First-principles data

Calculations on the Pt-Ag compound PtAg8 (I4/mmm, tetragonal) with DFT-r2SCAN yield a magnetic moment of 0.0 μB/atom.
With DFT-r2SCAN, we obtain for manganese gallium oxide (MnGa4O8) (C2/m, monoclinic) (remark: the magnetic order is undecided) a magnetic moment of 0.2 μB/atom.
With r2SCAN+rVV10, we obtain for stannite Cu2ZnSiTe4 a magnetic moment of 0.0 μB/atom.
With DFT-r2SCAN, we obtain for strontium technetium oxide (Sr2TcO4) (I4/mmm, tetragonal) a magnetic moment of 0.0 μB/atom.
With r2SCAN+rVV10, we obtain for K2Te3 (Pnma) a magnetic moment of 0.0 μB/atom.
Calculations on tantalum cobalt carbide (Ta3Co3C) (Fd-3m, cubic) with DFT-PBEsol yield a magnetic moment of 0.2 μB/atom.
Calculations on titanium vanadium oxide (Ti15VO24) (P1, triclinic) with DFT-r2SCAN (remark: the magnetic order is undecided) yield a magnetic moment of 0.0 μB/atom.
With DFT-r2SCAN, we obtain for the Zr-Mn-Al compound ZrMnAl (Amm2, orthorhombic) (remark: the magnetic order is undecided) a magnetic moment of 0.4 μB/atom.
Calculations on tetragonal perovskite PbVO3 with r2SCAN+U yield a magnetic moment of 0.0 μB/atom.
Calculations on cesium scandium fluoride (CsSc2F7) (Cmmm, orthorhombic) with r2SCAN+rVV10 yield a magnetic moment of 0.0 μB/atom.
Calculations on α-Cu3V2O8 (P-1, triclinic) with r2SCAN+rVV10 yield a magnetic moment of 0.0 μB/atom.
Calculations on the Mn-Co compound Mn2Co (I4/mmm, tetragonal) with DFT-r2SCAN yield a magnetic moment of 0.0 μB/atom.
With r2SCAN-L, we obtain for NaPtPb2 (Cmcm) a magnetic moment of 0.0 μB/atom.
Calculations on C2N2S3 (Pnma, orthorhombic) with r2SCAN+rVV10 yield a magnetic moment of 0.0 μB/atom.
With DFT-r2SCAN, we obtain for nickel gallium oxide (Ni2GaO4) (Fd-3m, cubic) a magnetic moment of 0.4 μB/atom.
With DFT-r2SCAN, we obtain for strontium tin oxide (Sr3Sn2O7) (Cmcm, orthorhombic) a magnetic moment of 0.0 μB/atom.